| compound | theory | remark | result |
|---|---|---|---|
| substitutional hydrogen on an oxygen site, H_O, in amorphous indium aluminum zinc oxide (In:Al:Zn = 3:1:2) | DD-PBE0 | a learned potential made the glass; not checked against measurements; some of its traps are shallow in r2SCAN, and may ionise in a larger cell; at some sites another trap is over 1 eV lower | standard deviation over sites of the transition level (+1/-1) 0.16 eV; standard deviation over sites of the transition level (+1/-1, after any downhill hop at each charge) 0.22 eV |
| substitutional nitrogen impurity (N_O) in an amorphous oxide of Ga and Zn in the atomic ratio 5:1 | DD-PBE0 | a learned potential made the glass; not checked against measurements, and a related check on crystals missed | standard deviation over sites of the transition level (+1/-1) 0.28 eV; standard deviation over sites of the transition level above valence band (+1/-1) 0.30 eV |
| H interstitial in amorphous In-Al-O (In:Al = 2:1) | HISS | a learned potential made the glass; not checked against measurements; some of its traps are shallow in r2SCAN, and may ionise in a larger cell | standard deviation over sites of the transition level (+1/-1) 0.25 eV; standard deviation over sites of the transition level (+1/-1, after any downhill hop at each charge) 0.26 eV |
| V_O in a-In-Ga-Zn-O (In:Ga:Zn = 1:2:1) | HISS | a learned potential made the glass; not checked against measurements | standard deviation over sites of the transition level (+2/0) 0.44 eV; standard deviation over sites of the transition level (+2/0, after any downhill hop at each charge) 0.34 eV |